Simulation summary

1. Al3BP3Sb (P3m1, no. 156): MACE-MPA-0 (machine-learned potential) E_form -0.17 eV per atom
2. Mg2Cu2Al (Immm): r2SCAN+SOC E_form -0.15 eV per atom
3. TiTaNb2Ge2 (P4mm, no. 99): SevenNet-0 (machine-learned potential) E_form -0.40 eV per atom
4. Sn5GeSi3C3 (P31m, no. 157): PET-OMat-S (machine-learned potential) E_form 0.70 eV per atom
5. Al4N3P (Pm, no. 6): HSE06 E_form -1.06 eV per atom
6. Ag6Si (C2/m): r2SCAN+SOC (remark: doubtful: it includes the strain energy of another functional's geometry) E_form 0.11 eV per atom
7. ytterbium oxide selenide (P-3m1, no. 164): MACE-MPA-0 (machine-learned potential) (remark: doubtful: it relaxed to a cell whose proportions differ from the given one's by over 8%) E_form -2.25 eV per atom
8. Au5In (P-6m2): PBEsol E_form 0.02 eV per atom